Compound & Space group & Theory & Stabilization energy of the lowest collinear or noncollinear state relative to the ferromagnet [meV per magnetic atom] \\
\hline
Fe2O3 & Ia-3 & r2SCAN+U & 126 \\
CuFeO2 & I41cd & r2SCAN+U & 188 \\
MnO2 & I4/m & r2SCAN+U & 21 \\
Cu8W3MoTc4O24 & R-3 & r2SCAN+U & 70 \\